{"formula": "MoGeC2", "sg": "R3m", "case": "on the lattice of MoSiC2", "xc": "DFT-PBEsol", "(ρλ)_ab [10⁻¹⁶ Ω m²]": 14.58, "product of resistivity and electron mean free path along the c direction [10⁻¹⁶ Ω m²]": 42.58}
{"formula": "TiNbRu2", "sg": "P4/mmm", "xc": "DFT-r2SCAN", "(ρλ)_ab [10⁻¹⁶ Ω m²]": 9.334, "product of resistivity and electron mean free path along the c direction [10⁻¹⁶ Ω m²]": 13.58}
{"formula": "LaCdGe", "sg": "P63mc", "xc": "DFT-PBEsol", "(ρλ)_ab [10⁻¹⁶ Ω m²]": 15.91, "product of resistivity and electron mean free path along the c direction [10⁻¹⁶ Ω m²]": 15.21, "Poisson's ratio (Voigt–Reuss–Hill average)": 0.254, "vL (polycrystal) [km s⁻¹]": 4.079, "vt (polycrystal) [km s⁻¹]": 2.344, "Debye temperature from elastic constants [K]": 266.2}
{"formula": "HfTaN₂", "sg": "P-6m2", "xc": "DFT-PBEsol", "(ρλ)_ab [10⁻¹⁶ Ω m²]": 19.15, "product of resistivity and electron mean free path along the c direction [10⁻¹⁶ Ω m²]": 7.900}
{"formula": "alpha-Zr", "xc": "DFT-r2SCAN", "(ρλ)_ab [10⁻¹⁶ Ω m²]": 16.62, "product of resistivity and electron mean free path along the c direction [10⁻¹⁶ Ω m²]": 12.02}
{"formula": "WMoGe₂Si₂", "sg": "P4mm", "xc": "DFT-r2SCAN", "(ρλ)_ab [10⁻¹⁶ Ω m²]": 63.45, "product of resistivity and electron mean free path along the c direction [10⁻¹⁶ Ω m²]": 53.19, "Poisson's ratio (Voigt–Reuss–Hill average)": 0.162, "vL (polycrystal) [km s⁻¹]": 6.847, "vt (polycrystal) [km s⁻¹]": 4.350, "Debye temperature from elastic constants [K]": 588.0}
{"formula": "ZrTaC2", "sg": "P4/mmm", "xc": "DFT-r2SCAN", "(ρλ)_ab [10⁻¹⁶ Ω m²]": 10.43, "product of resistivity and electron mean free path along the c direction [10⁻¹⁶ Ω m²]": 9.251}
{"formula": "fcc Cu", "case": "ε_biax = +2.25% in the (001) plane", "xc": "DFT-PBE", "(ρλ)_ab [10⁻¹⁶ Ω m²]": 6.792, "product of resistivity and electron mean free path along the c direction [10⁻¹⁶ Ω m²]": 6.965, "strain-induced change in total energy [meV per atom]": 2.662, "avg. in-plane stress (+ = tension) [GPa]": 1.606}
{"formula": "Os", "sg": "P63/mmc", "case": "+1.6% biaxial strain in the (0001) plane, other dimensions held", "xc": "optB86b-vdW", "(ρλ)_ab [10⁻¹⁶ Ω m²]": 6.653, "product of resistivity and electron mean free path along the c direction [10⁻¹⁶ Ω m²]": 4.421, "strain-induced change in total energy [meV per atom]": 21.60, "avg. in-plane stress (+ = tension) [GPa]": 14.42}
{"formula": "hexagonal close-packed Ti", "xc": "DFT-PBEsol", "(ρλ)_ab [10⁻¹⁶ Ω m²]": 12.43, "product of resistivity and electron mean free path along the c direction [10⁻¹⁶ Ω m²]": 9.729}
{"formula": "fcc Ca", "sg": "Fm-3m", "case": "ε_biax = -3% in the (001) plane", "xc": "DFT-PBEsol", "(ρλ)_ab [10⁻¹⁶ Ω m²]": 12.09, "product of resistivity and electron mean free path along the c direction [10⁻¹⁶ Ω m²]": 12.46, "strain-induced change in total energy [meV per atom]": 4.954, "avg. in-plane stress (+ = tension) [GPa]": -0.709}
{"formula": "TiTaC₂", "sg": "R-3m", "xc": "DFT-PBEsol", "(ρλ)_ab [10⁻¹⁶ Ω m²]": 9.506, "product of resistivity and electron mean free path along the c direction [10⁻¹⁶ Ω m²]": 9.130}
{"formula": "HfNbC2", "sg": "R-3m", "xc": "DFT-r2SCAN", "(ρλ)_ab [10⁻¹⁶ Ω m²]": 10.99, "product of resistivity and electron mean free path along the c direction [10⁻¹⁶ Ω m²]": 9.951}
{"formula": "hcp Sc", "sg": "P6₃/mmc", "case": "-4.5% [0001] uniaxial strain", "xc": "DFT-r2SCAN", "(ρλ)_ab [10⁻¹⁶ Ω m²]": 14.12, "product of resistivity and electron mean free path along the c direction [10⁻¹⁶ Ω m²]": 5.146, "strain-induced change in total energy [meV per atom]": 14.82, "tension-positive uniaxial stress [GPa]": -4.274}
{"formula": "tetra-auricupride (AuCu)", "case": "(001)-plane biaxial strain: +1.5%, cell clamped out of plane", "xc": "DFT-r2SCAN", "(ρλ)_ab [10⁻¹⁶ Ω m²]": 7.467, "product of resistivity and electron mean free path along the c direction [10⁻¹⁶ Ω m²]": 8.961}
{"formula": "LaCu₂", "sg": "P6/mmm", "case": "under 2.5 GPa", "xc": "DFT (LDA)", "(ρλ)_ab [10⁻¹⁶ Ω m²]": 9.122, "product of resistivity and electron mean free path along the c direction [10⁻¹⁶ Ω m²]": 14.85}